Task: estimate the HISS result for an O vacancy near the interface of amorphous Al2O3 on amorphous SiO2 (4.1 Å into the amorphous Al2O3 from interface 2, at a site bonded to 3 Al) (remark: one site in one model; includes a wider rearrangement of the stack; not converged with the cell's size; an unsure charge correction; a lower structure may be missing; the same calculation in HSE06 missed its lab check).
Answer: Fermi level above the amorphous Al2O3 VBM at which charge states +2 and 0 have equal formation energy 4.93 eV